First-principles data

rutile SnO$_{2}$, vacancy-Sb pair (VSn–SbSn), charge -2, spin 1/2, about C1 symmetry, nucleus: Sb with 6 O at 1.88 to 2.07 Å, part of the defect, 5.11 Å from the atom with the most spin
functional: r2SCAN on HSE06 geometries
remark: not fully relaxed; the isotropic part lacks core polarization; in a test radical the isotropic part was over 25% off the all-electron value
isotropic part of the ¹²¹Sb hyperfine tensor: -1.07 MHz
b(¹²¹Sb) (hyperfine convention A∥ = a + 2b): 0.14 MHz